First-principles data

We ran HSE06-D3(BJ)//r2SCAN+rVV10 on the etch step (*N)(*O)2Si(NH2) + HF(g) + H2O(g) → (*N)(*O)SiF(NH2) + *OH + H2O(g) (HF breaking the Si-O back bond, with H2O as the proton's relay) on amorphous Si2N2O terminated with 1.7 NH2, 3.4 OH and 3.4 NH groups per nm² (1.18 nm² slab cell, reaction at the Si with starting bonds of 1.63 and 1.64 Å to O and 1.71 and 1.72 Å to N, of which the 1.63 Å one is cleaved) (remark: one patch of a glass that a learned potential made; one site of one small amorphous model; the surface is metastable, as it has a lower form) and found that its computed electronic band gap of the thin slab prior to the step, with surface states included is 5.19 eV, its slab HOMO energy vs. vacuum before the reaction step is -6.25 eV and its energy of the lowest unoccupied state of the initial slab, referenced to vacuum is -1.06 eV.